Calculated properties

Calculations on the solid phase of MnSn(CO)5Cl3 (molecular crystal, space group P21/c, 8 formula units per primitive cell) with r2SCAN+rVV10//rev-vdW-DF2 (remark: the same calculation in rev-vdW-DF2 missed its lab check on differences between like compounds; melting and decomposition are ignored; a very soft mode may overstate the entropy and pressure) yield a base-10 logarithm of the vapor pressure in Pa at 25 °C of -1.8, a base-10 logarithm of the vapor pressure in Pa at 75 °C of 0.9, a base-10 logarithm of the vapor pressure in Pa at 125 °C of 2.8 and a T_sub at a vapor pressure of 1 Torr of 379 K.
Calculations on solid Zn2(C9H18NO)2(Et)2 (C9H18NO has SMILES CC1(C)CCCC(C)(C)N1[O-]) (molecular crystal, space group P-1, 1 formula unit per primitive cell, an ordered model of a disordered crystal) with PBE0-D4//rev-vdW-DF2 (remark: the same calculation in rev-vdW-DF2 missed its lab check on differences between like compounds; melting and decomposition are ignored; this method overstates metal-organics' vapor pressures, on average over tenfold) yield a base-10 logarithm of the vapor pressure in Pa at 25 °C of -1.8, a base-10 logarithm of the vapor pressure in Pa at 125 °C of 3.3, a base-10 logarithm of the vapor pressure in Pa at 175 °C of 5.0, a base-10 logarithm of the vapor pressure in Pa at 225 °C of 6.3 and a T_sub at a vapor pressure of 1 Torr of 369 K.
With r2SCAN+rVV10//rev-vdW-DF2, we obtain for solid Tl(diglyme)(hfac) (molecular crystal, space group Pnma, 4 formula units per primitive cell) (remark: the same calculation in rev-vdW-DF2 missed its lab check on differences between like compounds; melting and decomposition are ignored; a very soft mode may overstate the entropy and pressure) a base-10 logarithm of the vapor pressure in Pa at 25 °C of -6.2, a base-10 logarithm of the vapor pressure in Pa at 75 °C of -2.8, a base-10 logarithm of the vapor pressure in Pa at 125 °C of -0.3, a base-10 logarithm of the vapor pressure in Pa at 175 °C of 1.6 and a T_sub at a vapor pressure of 1 Torr of 462 K.
Calculations on solid B3N3Cl6 (SMILES ClB1N(Cl)B(Cl)N(Cl)B(Cl)N1Cl) (molecular crystal, space group R3, 1 formula unit per primitive cell) with r2SCAN-D4//rev-vdW-DF2 (remark: the same calculation in rev-vdW-DF2 missed its lab check on differences between like compounds; melting and decomposition are ignored) yield a base-10 logarithm of the vapor pressure in Pa at 25 °C of -0.3, a base-10 logarithm of the vapor pressure in Pa at 75 °C of 2.0, a base-10 logarithm of the vapor pressure in Pa at 125 °C of 3.7, a base-10 logarithm of the vapor pressure in Pa at 175 °C of 5.0 and a T_sub at a vapor pressure of 1 Torr of 351 K.
Calculations on solid Hf(C8H16NO)4 (C8H16NO has SMILES CC(C)N=C([O-])C(C)(C)C) (molecular crystal, space group Cc, 2 formula units per primitive cell, hypothetical packing copied from the Zr analogue) with r2SCAN-D4//rev-vdW-DF2 (remark: the same calculation in rev-vdW-DF2 missed its lab check on differences between like compounds; melting and decomposition are ignored; this method overstates metal-organics' vapor pressures, on average over tenfold) yield a base-10 logarithm of the vapor pressure in Pa at 25 °C of -5.0, a base-10 logarithm of the vapor pressure in Pa at 200 °C of 3.5, a base-10 logarithm of the vapor pressure in Pa at 250 °C of 4.9, a base-10 logarithm of the vapor pressure in Pa at 300 °C of 6.0 and a T_sub at a vapor pressure of 1 Torr of 432 K.
With rev-vdW-DF2, we obtain for solid Ba2(C9H19N4)4 (C9H19N4 has SMILES CC(=CC(C)=NN(C)C)[N-]N(C)C) (molecular crystal, space group P-1, 1 formula unit per primitive cell) (remark: this method missed its lab check on differences between like compounds; melting and decomposition are ignored; this method overstates metal-organics' vapor pressures, on average over tenfold; a very soft mode may overstate the entropy and pressure; this functional's sublimation energies depend on the pseudopotentials) a base-10 logarithm of the vapor pressure in Pa at 25 °C of -11.0, a base-10 logarithm of the vapor pressure in Pa at 175 °C of -0.1, a base-10 logarithm of the vapor pressure in Pa at 225 °C of 2.0, a base-10 logarithm of the vapor pressure in Pa at 275 °C of 3.8 and a T_sub at a vapor pressure of 1 Torr of 500 K.
With r2SCAN+rVV10//rev-vdW-DF2, we obtain for solid Sn(tBu)2(OAc)2 (molecular crystal, space group P21/c, 4 formula units per primitive cell) (remark: the same calculation in rev-vdW-DF2 missed its lab check on differences between like compounds; melting and decomposition are ignored) a base-10 logarithm of the vapor pressure in Pa at 25 °C of -2.0, a base-10 logarithm of the vapor pressure in Pa at 50 °C of -0.5, a base-10 logarithm of the vapor pressure in Pa at 100 °C of 1.9, a base-10 logarithm of the vapor pressure in Pa at 150 °C of 3.7 and a T_sub at a vapor pressure of 1 Torr of 380 K.
With rev-vdW-DF2, we obtain for solid Pb(C9H10NS2)2 (C9H10NS2 has SMILES CN(Cc1ccccc1)C(=S)[S-]) (molecular crystal, space group P2/c, 2 formula units per primitive cell) (remark: this method missed its lab check on differences between like compounds; melting and decomposition are ignored; this method overstates metal-organics' vapor pressures, on average over tenfold; this functional's sublimation energies depend on the pseudopotentials) a base-10 logarithm of the vapor pressure in Pa at 25 °C of -15.8, a base-10 logarithm of the vapor pressure in Pa at 275 °C of 0.2, a base-10 logarithm of the vapor pressure in Pa at 325 °C of 1.8, a base-10 logarithm of the vapor pressure in Pa at 375 °C of 3.1 and a T_sub at a vapor pressure of 1 Torr of 609 K.
Calculations on solid Ga2(C11H23NO3)2(Me)2 (C11H23NO3 has SMILES COCCN(CC(C)(C)[O-])CC(C)(C)[O-]) (molecular crystal, space group P-1, 1 formula unit per primitive cell, hypothetical packing copied from the Al analogue) with r2SCAN+rVV10//rev-vdW-DF2 (remark: the same calculation in rev-vdW-DF2 missed its lab check on differences between like compounds; melting and decomposition are ignored) yield a base-10 logarithm of the vapor pressure in Pa at 25 °C of -12.0, a base-10 logarithm of the vapor pressure in Pa at 175 °C of -1.9, a base-10 logarithm of the vapor pressure in Pa at 225 °C of 0.2, a base-10 logarithm of the vapor pressure in Pa at 275 °C of 1.9 and a T_sub at a vapor pressure of 1 Torr of 555 K.
Calculations on solid Ni(C6H14PSe2)2 (C6H14PSe2 has SMILES CC(C)P(=[Se])([Se-])C(C)C) (molecular crystal, space group P21/c, 2 formula units per primitive cell) with rev-vdW-DF2 (remark: this method missed its lab check on differences between like compounds; melting and decomposition are ignored; this method overstates metal-organics' vapor pressures, on average over tenfold; a very soft mode may overstate the entropy and pressure; this functional's sublimation energies depend on the pseudopotentials) yield a base-10 logarithm of the vapor pressure in Pa at 200 °C of 0.6.
Calculations on solid Pb(C14H23)2 (C14H23 has SMILES CC(C)c1cc(C(C)C)c(C(C)C)[cH-]1) (molecular crystal, space group P-1, 1 formula unit per primitive cell) with rev-vdW-DF2 (remark: this method missed its lab check on differences between like compounds; melting and decomposition are ignored; this method overstates metal-organics' vapor pressures, on average over tenfold; a very soft mode may overstate the entropy and pressure; this functional's sublimation energies depend on the pseudopotentials) yield a base-10 logarithm of the vapor pressure in Pa at 25 °C of -6.4, a base-10 logarithm of the vapor pressure in Pa at 125 °C of 0.3, a base-10 logarithm of the vapor pressure in Pa at 175 °C of 2.6, a base-10 logarithm of the vapor pressure in Pa at 225 °C of 4.3 and a T_sub at a vapor pressure of 1 Torr of 437 K.
With rev-vdW-DF2, we obtain for solid Fe(C7H7O)2 (C7H7O has SMILES CC([O-])=C1C=CC=C1) (molecular crystal, space group P21/c, 4 formula units per primitive cell) (remark: this method missed its lab check on differences between like compounds; melting and decomposition are ignored; this method overstates metal-organics' vapor pressures, on average over tenfold; this functional's sublimation energies depend on the pseudopotentials) a base-10 logarithm of the vapor pressure in Pa at 125 °C of 0.5.
With r2SCAN-D4//rev-vdW-DF2, we obtain for solid C6H18AsCl2NSi2 (SMILES C[Si](C)(C)N([As](Cl)Cl)[Si](C)(C)C) (molecular crystal, space group P-1, 2 formula units per primitive cell) (remark: the same calculation in rev-vdW-DF2 missed its lab check on differences between like compounds; melting and decomposition are ignored) a base-10 logarithm of the vapor pressure in Pa at 25 °C of 1.6, a base-10 logarithm of the vapor pressure in Pa at 50 °C of 2.7, a base-10 logarithm of the vapor pressure in Pa at 100 °C of 4.4, a base-10 logarithm of the vapor pressure in Pa at 150 °C of 5.7 and a T_sub at a vapor pressure of 1 Torr of 310 K.
With rev-vdW-DF2, we obtain for solid Ni(tBu-dad)2 (molecular crystal, space group P21/c) (remark: this method missed its lab check on differences between like compounds; melting and decomposition are ignored; this method overstates metal-organics' vapor pressures, on average over tenfold; this functional's sublimation energies depend on the pseudopotentials) a base-10 logarithm of the vapor pressure in Pa at 25 °C of -5.1, a base-10 logarithm of the vapor pressure in Pa at 125 °C of 0.4, a base-10 logarithm of the vapor pressure in Pa at 175 °C of 2.2, a base-10 logarithm of the vapor pressure in Pa at 225 °C of 3.6 and a T_sub at a vapor pressure of 1 Torr of 447 K.
With r2SCAN-D4//rev-vdW-DF2, we obtain for solid Os2(C5Me5)2H4 (molecular crystal, space group P2/c, 2 formula units per primitive cell) (remark: the same calculation in rev-vdW-DF2 missed its lab check on differences between like compounds; melting and decomposition are ignored; this method overstates metal-organics' vapor pressures, on average over tenfold; a very soft mode may overstate the entropy and pressure) a base-10 logarithm of the vapor pressure in Pa at 25 °C of -3.4, a base-10 logarithm of the vapor pressure in Pa at 125 °C of 2.0, a base-10 logarithm of the vapor pressure in Pa at 175 °C of 3.7, a base-10 logarithm of the vapor pressure in Pa at 225 °C of 5.1 and a T_sub at a vapor pressure of 1 Torr of 402 K.
Calculations on solid C2F6Te2 (SMILES FC(F)(F)[Te][Te]C(F)(F)F) (molecular crystal, space group P21/c, 4 formula units per primitive cell) with rev-vdW-DF2 (remark: this method missed its lab check on differences between like compounds; melting and decomposition are ignored; this functional's sublimation energies depend on the pseudopotentials) yield a base-10 logarithm of the vapor pressure in Pa at -75 °C of -1.7, a base-10 logarithm of the vapor pressure in Pa at -25 °C of 1.9, a base-10 logarithm of the vapor pressure in Pa at 25 °C of 4.2 and a T_sub at a vapor pressure of 1 Torr of 253 K.
With PBE0-D4//rev-vdW-DF2, we obtain for solid Cu(C7H11N2)(C6H12) (C7H11N2 has SMILES CC([NH-])=CC1=NCCC1, C6H12 has SMILES C=CC(C)(C)C) (molecular crystal, space group P212121, 4 formula units per primitive cell) (remark: the same calculation in rev-vdW-DF2 missed its lab check on differences between like compounds; melting and decomposition are ignored; this method overstates metal-organics' vapor pressures, on average over tenfold) a base-10 logarithm of the vapor pressure in Pa at 25 °C of -0.2, a base-10 logarithm of the vapor pressure in Pa at 75 °C of 2.2, a base-10 logarithm of the vapor pressure in Pa at 125 °C of 4.0, a base-10 logarithm of the vapor pressure in Pa at 175 °C of 5.4 and a T_sub at a vapor pressure of 1 Torr of 346 K.
Calculations on solid Mo(C5H8N2)(CO)5 (C5H8N2 has SMILES Cn1[c-][n+](C)cc1) (molecular crystal, space group Cc, 4 formula units per primitive cell, hypothetical packing copied from the Cr analogue) with r2SCAN-D4//rev-vdW-DF2 (remark: the same calculation in rev-vdW-DF2 missed its lab check on differences between like compounds; melting and decomposition are ignored; this method overstates metal-organics' vapor pressures, on average over tenfold) yield a base-10 logarithm of the vapor pressure in Pa at 25 °C of 0.0, a base-10 logarithm of the vapor pressure in Pa at 75 °C of 2.5, a base-10 logarithm of the vapor pressure in Pa at 125 °C of 4.4 and a T_sub at a vapor pressure of 1 Torr of 339 K.
Calculations on solid Au(CNtBu)(CF3) (CF3 has SMILES F[C-](F)F) (molecular crystal, space group P21/c, 8 formula units per primitive cell, an ordered model of a disordered crystal) with r2SCAN+rVV10//rev-vdW-DF2 (remark: the same calculation in rev-vdW-DF2 missed its lab check on differences between like compounds; melting and decomposition are ignored; a very soft mode may overstate the entropy and pressure) yield a base-10 logarithm of the vapor pressure in Pa at 25 °C of -5.2, a base-10 logarithm of the vapor pressure in Pa at 75 °C of -2.2, a base-10 logarithm of the vapor pressure in Pa at 125 °C of 0.0, a base-10 logarithm of the vapor pressure in Pa at 175 °C of 1.6 and a T_sub at a vapor pressure of 1 Torr of 465 K.
With r2SCAN-D4//rev-vdW-DF2, we obtain for solid Cr(C9H10S)(CO)3 (C9H10S has SMILES CC1SCc2ccccc21) (molecular crystal, space group P21, 2 formula units per primitive cell) (remark: the same calculation in rev-vdW-DF2 missed its lab check on differences between like compounds; melting and decomposition are ignored; this method overstates metal-organics' vapor pressures, on average over tenfold) a base-10 logarithm of the vapor pressure in Pa at 25 °C of -2.5, a base-10 logarithm of the vapor pressure in Pa at 100 °C of 1.3, a base-10 logarithm of the vapor pressure in Pa at 150 °C of 3.1, a base-10 logarithm of the vapor pressure in Pa at 200 °C of 4.5 and a T_sub at a vapor pressure of 1 Torr of 394 K.